Computed values

With r2SCAN-D4/SMD//B3LYP-D4, we obtain for the aqueous oxidation of the Si-Si bond of SiH2-SiH2 in the ring SiH2(SiH2)4 (a cluster model of amorphous silicon) by HO2⁻ (microsolvated by 3 additional H2O, c(etchant) = 1 mol/L, oxidation in multiple steps) (remark: this method missed its lab check) a Gibbs free energy of association of the separated reactants into the reactant complex at 25 °C of 16.7 kJ/mol, a first transition-state free energy referenced to the reactants at infinite separation (silicon–oxygen bond formation, 25 °C) of 26.5 kJ/mol, a ΔG$_{IM}$ relative to the sum of the isolated reactants (adduct intermediate, T = 25 °C) of 13.0 kJ/mol, a Gibbs free energy of TS2 (Si–O formation, Si–Si and O–O cleavage, H transfer) relative to the separated reactants at 25 °C of 16.3 kJ/mol and a relative Gibbs energy of the post-reaction complex (25 °C, separated reactants as zero) of -489.0 kJ/mol.
Calculations on the aqueous oxidation of the Si-Si bond of SiH3-SiH3 (a cluster model of silicon) by H2O2 (microsolvated by 3 additional H2O, c(etchant) = 1 mol/L, oxidation in multiple steps) with DLPNO-CCSD(T)/CBS//B3LYP-D4 plus ωB97M-V/SMD solvation (remark: this method missed its lab check) yield a Gibbs free energy of association of the separated reactants into the reactant complex at 25 °C of 28.9 kJ/mol, a Gibbs energy change at 25 °C on going from the separated reactants to transition state 1 (Si-O formation accompanied by 2 H transfers) of 120.9 kJ/mol, a ΔG$_{IM}$ relative to the sum of the isolated reactants (adduct intermediate, T = 25 °C) of 120.6 kJ/mol, a Gibbs free energy of TS2 (Si–O formation, Si–Si and O–O cleavage, H transfer) relative to the separated reactants at 25 °C of 143.1 kJ/mol and a relative Gibbs energy of the post-reaction complex (25 °C, separated reactants as zero) of -479.5 kJ/mol.
Calculations on OH⁻-induced Ge–F cleavage of the [GeF$_4$-F]⁻ anion in water (explicit solvation by 3 further H2O, 1 mol dm⁻³ etchant, by an associative mechanism) with ωB97M-V/SMD//B3LYP-D4 (remark: this method missed its lab check; continuum solvation is poor at so high a charge) yield a Gibbs free energy of association of the separated reactants into the reactant complex at 25 °C of 37.3 kJ/mol, a free energy of TS1 (Ge–O formation with H transfer) relative to the isolated reactants at 25 °C of 42.1 kJ/mol, a ΔG$_{IM}$ relative to the sum of the isolated reactants (adduct intermediate, T = 25 °C) of -77.4 kJ/mol, a Gibbs free energy change ΔG on going from the separated reactants to the second TS (Ge–F scission) at 25 °C of -16.1 kJ/mol and a relative Gibbs energy of the post-reaction complex (25 °C, separated reactants as zero) of -53.7 kJ/mol.
Calculations on the aqueous cleavage of the Si-N bond of Si(NHSiH3)F2-NHSiH3 (a cluster model of silicon nitride) by water (3 further explicit waters, in pure water, associative path) with LC-ωPBE-D3(BJ)/SMD//B3LYP-D4 (remark: this method missed its lab check) yield a Gibbs free energy of association of the separated reactants into the reactant complex at 25 °C of 21.1 kJ/mol, a first transition-state free energy referenced to the reactants at infinite separation (silicon–oxygen bond formation, 25 °C) of 37.6 kJ/mol, a G$_{rel}$ of the 1st intermediate (adduct, T = 25 °C, referenced to separated reactants) of 19.5 kJ/mol, a relative Gibbs energy of the adduct INT2 (25 °C, separated reactants as zero) of 32.6 kJ/mol, an Int3 adduct free energy vs. free reactants (25 °C) of -1.6 kJ/mol and a ΔG‡ of TS4 (Si–N bond scission) measured from the separated reactants at 25 °C of 11.9 kJ/mol.
Calculations on the splitting of the Zr–N bond of Zr(OH)$_3$-NHZr(OH)$_3$ (a molecular model of the oxidised surface of zirconium nitride) on reaction with H$_3$PO$_4$ in water (explicit solvation by 3 further H2O, 1 mol dm⁻³ etchant, mechanism in which the metal first coordinates the new ligand) with LC-ωPBE-D3(BJ)/SMD//B3LYP-D4 (remark: this method missed its lab check; includes the metal's uptake of water; the metal may hold too few waters; forms with a further bridge, which can be much lower, were left out) yield a Gibbs free energy of association of the separated reactants into the reactant complex at 25 °C of -159.2 kJ/mol, a first transition-state free energy referenced to the reactants at infinite separation (zirconium–oxygen bond formation, 25 °C) of -156.9 kJ/mol, a G(intermediate) − G(separated reactants) at 25 °C (bond intact, new non-aqua ligand on the metal) of -197.7 kJ/mol and a relative Gibbs energy of the post-reaction complex (25 °C, separated reactants as zero) of -232.9 kJ/mol.
Calculations on the aqueous cleavage of the Si-Si bond of Si(OH)3-SiH3 (a cluster model of silicon) by HF with acetic acid (3 further explicit waters, etchant at 1 mol/L, its parts already together, associative path) with LC-ωPBE-D3(BJ)/SMD//B3LYP-D4 (remark: this method missed its lab check) yield a Gibbs free energy of association of the separated reactants into the reactant complex at 25 °C of 16.0 kJ/mol, a first transition-state free energy referenced to the reactants at infinite separation (silicon–fluorine bond formation, 25 °C) of 53.9 kJ/mol, a ΔG$_{IM}$ relative to the sum of the isolated reactants (adduct intermediate, T = 25 °C) of 41.8 kJ/mol, a ΔG‡ measured from the separated reactants at 25 °C (TS2: Si–Si scission and H transfer) of 87.4 kJ/mol and a relative Gibbs energy of the post-reaction complex (25 °C, separated reactants as zero) of -107.6 kJ/mol.
Calculations on the aqueous cleavage of the Si-N bond of SiF3-N(SiH3)2 (a cluster model of silicon nitride) by H2PO4⁻ (3 further explicit waters, etchant at 1 mol/L, associative path) with ωB97M-V/C-PCM//B3LYP-D4 (remark: this method missed its lab check) yield a Gibbs free energy of association of the separated reactants into the reactant complex at 25 °C of 32.9 kJ/mol, a first transition-state free energy referenced to the reactants at infinite separation (silicon–oxygen bond formation, 25 °C) of 40.1 kJ/mol, a G$_{rel}$ of the 1st intermediate (adduct, T = 25 °C, referenced to separated reactants) of 38.1 kJ/mol, a free energy of the hydrogen-transfer transition state TS2 with respect to the isolated reactants at 25 °C of 41.9 kJ/mol, a relative Gibbs energy of the adduct INT2 (25 °C, separated reactants as zero) of -22.7 kJ/mol and a G$_{rel}$ of the 3rd TS (Si-O bond-forming step, T = 25 °C, zero at separated reactants) of 3.5 kJ/mol.
With PBE0-D3(BJ)/SMD//B3LYP-D4, we obtain for In-O cleavage by aqueous HO$_2$⁻ (O-O bond preserved) in an In(OH)$_2$(H$_2$O)-OIn(OH)$_2$(H$_2$O) cluster representing In$_2$O$_3$ (explicit solvation by 3 further H2O, 1 mol dm⁻³ etchant, mechanism in which the metal first coordinates the new ligand) (remark: this method missed its lab check; includes the metal's uptake of water; the metal may hold too few waters; forms with a further bridge, which can be much lower, were left out) a Gibbs free energy of association of the separated reactants into the reactant complex at 25 °C of -63.0 kJ/mol, a Gibbs energy change at 25 °C from the separated reactants to the first intermediate (bond uncleaved, metal bearing a new group other than water) of -53.9 kJ/mol, a ΔG(separated reactants → TS2) at 25 °C with 2 H transfers in TS2 of -52.9 kJ/mol, a relative free energy of the bond-intact second intermediate bearing a new non-aqua ligand on the metal (25 °C, sum of isolated reactants set to zero) of -61.0 kJ/mol, a Gibbs free energy of TS3 (In-O bond cleavage) relative to the separated reactants at 25 °C of -25.8 kJ/mol and a relative Gibbs energy of the post-reaction complex (25 °C, separated reactants as zero) of -38.6 kJ/mol.
With ωB97M-V/SMD//B3LYP-D4, we obtain for the aqueous cleavage of the Sn-O bond of Sn(OH)3-OIn(OH)2(H2O) (a cluster model of an oxide of In, Ga, Zn or Sn, such as IGZO or ITO) by HCl (pathway with the new ligand coordinating to the metal first, 3 additional explicit waters, preformed etchant complex at 1 mol/L) (remark: this method missed its lab check; includes the metal's uptake of water; the metal may hold too few waters; forms with a further bridge, which can be much lower, were left out) a Gibbs free energy of association of the separated reactants into the reactant complex at 25 °C of -127.0 kJ/mol, a first transition-state free energy referenced to the reactants at infinite separation (tin–chlorine bond formation, 25 °C) of -110.3 kJ/mol, a G(intermediate) − G(separated reactants) at 25 °C (bond intact, new non-aqua ligand on the metal) of -142.8 kJ/mol, a Gibbs free energy change ΔG on going from the separated reactants to the second TS (Sn–O scission) at 25 °C of -79.3 kJ/mol and a relative Gibbs energy of the post-reaction complex (25 °C, separated reactants as zero) of -95.3 kJ/mol.
Calculations on Si–H bond oxidation by peracetic acid (PAA) in water for the Si(GeH$_3$)(SiH$_3$)$_2$-H cluster model of SiGe (one-step oxidation pathway at c$_{etchant}$ = 1 M, model with 3 additional explicit H₂O) with r2SCAN-D4/SMD//B3LYP-D4 (remark: this method missed its lab check) yield a Gibbs free energy of association of the separated reactants into the reactant complex at 25 °C of 26.2 kJ/mol, a free energy of activation relative to isolated reactants at 25 °C for silicon–oxygen and hydrogen–oxygen bond formation with silicon–hydrogen and oxygen–oxygen bond cleavage and transfer of 2 H of 76.9 kJ/mol and a relative Gibbs energy of the post-reaction complex (25 °C, separated reactants as zero) of -378.0 kJ/mol.
Calculations on the aqueous In(OH)$_2$(H$_2$O)-SbH$_2$ + H$_3$PO$_4$ reaction (In–Sb cleavage, InSb cluster model) (explicit solvation by 3 further H2O, 1 mol dm⁻³ etchant, mechanism in which the metal first coordinates the new ligand) with ωB97M-V/C-PCM//B3LYP-D4 (remark: this method missed its lab check; includes the metal's uptake of water; the metal may hold too few waters) yield a Gibbs free energy of association of the separated reactants into the reactant complex at 25 °C of -37.6 kJ/mol, a first transition-state free energy referenced to the reactants at infinite separation (indium–oxygen bond formation, 25 °C) of -24.0 kJ/mol, a Gibbs energy change at 25 °C from the separated reactants to the first intermediate (bond uncleaved, metal bearing a new group other than water) of -74.0 kJ/mol, a ΔG(separated reactants → TS2) at 25 °C with 2 H transfers in TS2 of 64.9 kJ/mol, a relative free energy of the bond-intact second intermediate bearing a new non-aqua ligand on the metal (25 °C, sum of isolated reactants set to zero) of 10.6 kJ/mol and a Gibbs free energy of TS3 (In-Sb bond cleavage) relative to the separated reactants at 25 °C of 16.6 kJ/mol.
With r2SCAN-D4/SMD//B3LYP-D4, we obtain for the aqueous cleavage of the Si-Si bond of Si(OH)3-SiH3 (a cluster model of silicon) by F⁻ (2 further explicit waters, etchant at 1 mol/L, associative path) (remark: this method missed its lab check) a Gibbs free energy of association of the separated reactants into the reactant complex at 25 °C of -8.0 kJ/mol, a first transition-state free energy referenced to the reactants at infinite separation (silicon–fluorine bond formation, 25 °C) of 22.9 kJ/mol, a G$_{rel}$ of the 1st intermediate (adduct, T = 25 °C, referenced to separated reactants) of 9.8 kJ/mol, a relative Gibbs energy of TS2 (Si-Si cleavage, 25 °C, separated reactants = 0) of 34.7 kJ/mol, a relative Gibbs energy ΔG of INT2 (bond cleaved, incoming group bound to the central atom, 25 °C, separated reactants as zero) of 1.8 kJ/mol and a ΔG‡ for H transfer via TS3 measured from the separated reactants at 25 °C of -3.9 kJ/mol.
With PBE0-D3(BJ)/SMD//B3LYP-D4, we obtain for the aqueous Ge(OH)$_3$-OGe(OH)$_3$ + OH⁻ reaction (Ge–O cleavage, GeO$_2$ cluster model) (explicit solvation by 3 further H2O, 1 mol dm⁻³ etchant, by an associative mechanism) (remark: this method missed its lab check) a Gibbs free energy of association of the separated reactants into the reactant complex at 25 °C of -28.9 kJ/mol, a free energy of TS1 (Ge–O formation with H transfer) relative to the isolated reactants at 25 °C of -6.8 kJ/mol, a ΔG$_{IM}$ relative to the sum of the isolated reactants (adduct intermediate, T = 25 °C) of -31.8 kJ/mol, a Gibbs free energy change ΔG on going from the separated reactants to the second TS (Ge–O scission) at 25 °C of 4.5 kJ/mol and a relative Gibbs energy of the post-reaction complex (25 °C, separated reactants as zero) of -24.9 kJ/mol.
Calculations on the bond-breaking attack of water aided by F⁻ on the Si–Si bond of the Si model cluster SiH(SiH$_3$)$_2$-SiH$_3$ in aqueous solution (explicit solvation by 3 further H2O, 1 mol dm⁻³ etchant, by an associative mechanism) with ωB97M-V/C-PCM//B3LYP-D4 (remark: this method missed its lab check) yield a Gibbs free energy of association of the separated reactants into the reactant complex at 25 °C of 38.1 kJ/mol, a Gibbs energy change at 25 °C on going from the separated reactants to transition state 1 (Si-O formation accompanied by 2 H transfers) of 99.4 kJ/mol, a G$_{rel}$ of the 1st intermediate (adduct, T = 25 °C, referenced to separated reactants) of 86.1 kJ/mol, a relative Gibbs energy of TS2 (Si-Si cleavage, 25 °C, separated reactants = 0) of 120.4 kJ/mol, a relative Gibbs energy ΔG of INT2 (bond cleaved, incoming group bound to the central atom, 25 °C, separated reactants as zero) of 105.6 kJ/mol and a Gibbs energy ΔG of transition state 3 (involving 3 hydrogen transfers) at 25 °C referenced to the reactants at infinite separation of 106.1 kJ/mol.
With LC-ωPBE-D3(BJ)/SMD//B3LYP-D4, we obtain for the reaction of H$_3$PO$_4$ with the SiF$_2$O(SiH$_2$O)$_2$ ring (a cluster representing strained SiO$_2$) in water that breaks the Si–O bond of SiF$_2$-O (explicit solvation by 3 further H2O, 1 mol dm⁻³ etchant, by an associative mechanism) (remark: this method missed its lab check) a Gibbs free energy of association of the separated reactants into the reactant complex at 25 °C of 25.8 kJ/mol, a G$_{rel}$ of the 1st intermediate (adduct, T = 25 °C, referenced to separated reactants) of 33.6 kJ/mol, a free energy of the hydrogen-transfer transition state TS2 with respect to the isolated reactants at 25 °C of 40.5 kJ/mol, a relative Gibbs energy of the adduct INT2 (25 °C, separated reactants as zero) of 42.3 kJ/mol, a Gibbs free energy of TS3 (Si-O bond cleavage) relative to the separated reactants at 25 °C of 46.5 kJ/mol and a relative Gibbs energy of the post-reaction complex (25 °C, separated reactants as zero) of 10.7 kJ/mol.
Calculations on the wet-etch step in which aqueous F⁻ together with NH$_4$⁺ breaks the Si-O bond of Si(OH)$_3$-OSiH$_3$ (cluster model for SiO$_2$) (with 3 extra water molecules treated explicitly, 1 mol L⁻¹ preassembled etchant, via an associative pathway) with PBE0-D3(BJ)/SMD//B3LYP-D4 (remark: this method missed its lab check) yield a Gibbs free energy of association of the separated reactants into the reactant complex at 25 °C of 3.0 kJ/mol, a first transition-state free energy referenced to the reactants at infinite separation (silicon–fluorine bond formation, 25 °C) of 41.4 kJ/mol, a ΔG$_{IM}$ relative to the sum of the isolated reactants (adduct intermediate, T = 25 °C) of 21.6 kJ/mol, a Gibbs free energy change ΔG on going from the separated reactants to the second TS (Si–O scission) at 25 °C of 60.4 kJ/mol and a relative Gibbs energy of the post-reaction complex (25 °C, separated reactants as zero) of 19.7 kJ/mol.